Compound, Space group, System, Theory, Remark, Result
"hydroxylated α-Al2O3(0001), with 15.3 bridging OH per nm²", -, "B atom (bonded to 3 C, and to O of the surface) of intact adsorbed BMe3, coverage 0.73 per nm²", r2SCAN+rVV10, -, length of the shortest boron–carbon bond 1.62 Å; B-C bond length (max) 1.63 Å; distance from adsorbate B to the bonded surface O atom 1.70 Å; height relative to the topmost heavy atom of the surface before adsorption 2.0 Å
bare TiN(100), -, "ordered monolayer of the phosphonic acid C6H7O3P (R-PO(OH)2 → RPO3* + H2, R = phenyl), 4.48 molecules per nm², 2 per cell", optB88-vdW on rev-vdW-DF2 geometries, not checked against measurements; noisy by about 0.05 eV, work function Φ of the uncoated substrate 3.19 eV
otherwise H-covered Si(110), -, "reaction Si2Cl6(g) → Si2Cl5* + Cl* (dissociative adsorption) at two bonded surface atoms (bare Si and bare Si), 1.25 nm² cell", HSE06-D3(BJ)//r2SCAN+rVV10 with a ωB97M-V cluster correction, r2SCAN+rVV10 missed its lab check on barriers, activation energy from the adsorbed state 0.32 eV; transition-state energy relative to the separated reactants -0.23 eV; reverse activation energy 2.14 eV; overall Ea (max. rise from any state to a later state) 0.32 eV
wurtzite AlN doped with 50% Sc on the cation sites, -, "film orientation (0001), 0% biaxial strain, single quasi-random Al₂₄Sc₂₄N₄₈ supercell, mono-domain", r2SCAN+rVV10, not checked against measurements, elastic modulus C11 287 GPa; elastic modulus C12 167 GPa; elastic modulus C13 141 GPa; elastic modulus C33 124 GPa; elastic modulus C44 118 GPa
baddeleyite-type hafnium oxide, -, "Re incorporated on the Hf sublattice (Re_Hf), spin-polarized, total moment 1 μB at charge state -4 and 0 μB at charge state -5", HISS, an unsure charge correction; such values missed their lab check, "E(q = -4, Req of q = -5) − E(q = -4, Req of q = -4) 0.88 eV; Huang–Rhys S of the final charge state -4 after a vertical transition at the geometry of charge state -5 24; accepting-mode phonon energy ħΩ for charge state -4, along the -4/-5 configuration coordinate 30 meV; E(q = -5, Req of q = -4) − E(q = -5, Req of q = -5) 0.84 eV; Huang–Rhys S of the final charge state -5 after a vertical transition at the geometry of charge state -4 22; accepting-mode phonon energy ħΩ for charge state -5, along the -4/-5 configuration coordinate 29 meV"
CoCl₂(101̄4) with an extra CoCl₂ formula unit, -, "reaction Co* + 2 Cl* + CO(g) → CoCl2(CO)(g) at the added Co atom (originally bonded to 4 Cl), A = 1.49 nm² per surface cell", RPBE//r2SCAN+rVV10, not checked against measurements; another spin state is close in energy; its electronic state is in doubt, overall reaction energy per atom removed -0.48 eV
cubic Cu (copper), Fm3̄m, "substitutional Pt (Cu site) at the 1/2⟨110⟩ dislocation of edge character, Burgers vector b = 1/2⟨110⟩, ξ = ⟨112⟩, glide on (111), linear defect density of 1 per 8.7 Å", PBEsol, the same calculation in r2SCAN missed its lab check, "defect–dislocation binding energy, positive for attraction 0.15 eV"
amorphous InGaZnO4 (cooled at 3 K/ps), -, "In atom (bonded to 6 O; 3.56 Å from the defect) at an O vacancy holding one H (charge +1; as H on metal; the missing O was bonded to 1 In, 1 Ga and 2 Zn; nearest metals Ga at 1.9 Å, Zn at 2.1 Å, Zn at 2.5 Å, In at 2.6 Å and Ga at 3.5 Å)", r2SCAN, "such values missed their lab check, which had only other elements; a learned potential made the glass", C_Q (e²qQ/h) of ¹¹⁵In 96 MHz; quadrupole asymmetry parameter η 0.56
amorphous Hf2Si2O5N2, -, "reaction Hf-N + NH3 → Hf-NH2 + H-N of one molecule with one Hf-N bond, at one 2 Å bond picked as typical, with the attacked Hf bonded to 5 O and 1 N, and the leaving N to 2 Si and 1 Hf at angles of 100° and 139° to the bond", PBE0-D3(BJ) on r2SCAN+rVV10 geometries, a learned potential made the glass; the attacked bond doesn't fully break, calculated zone-center band gap of the reacted supercell 5.24 eV
missing O atom near the interface of amorphous ZrO₂ with amorphous SiO₂, -, "0.3 Å into the amorphous ZrO2 from interface 1, total charge +1, reaction: H in the O vacancy → the vacancy + H on a nearby anion", r2SCAN, one path at one site in one model; may include a change elsewhere in the stack; only H's modes are counted; not checked against measurements, "change in forward barrier height due to zero-point energy, for hydrogen -0.081 eV; ZPE(TS) − ZPE(initial state), D isotope -0.057 eV; ΔZPE of the reverse barrier with hydrogen -0.129 eV; zero-point shift of the backward barrier, ²H -0.091 eV; reaction-energy shift from zero-point motion for ¹H 0.048 eV; zero-point energy contribution to ΔE of reaction, with deuterium 0.034 eV"
diamond (carbon), -, "As at a substitutional site (As_C), net charge +1 e", r2SCAN, -, As off-site displacement Δr 0.00 Å
alpha-germanium, -, "C interstitial (Cᵢ), spin-polarized, total moment 0 μB at charge state 0 and 1 μB at charge state -1", HISS, the spin is unsure; a lower electronic state was found; one vibration describes it poorly; such values missed their lab check, "Huang–Rhys S of the final charge state 0 after a vertical transition at the geometry of charge state -1 66; accepting-mode phonon energy ħΩ for charge state 0, along the 0/-1 configuration coordinate 16 meV; Huang–Rhys S of the final charge state -1 after a vertical transition at the geometry of charge state 0 9.4; accepting-mode phonon energy ħΩ for charge state -1, along the 0/-1 configuration coordinate 23 meV"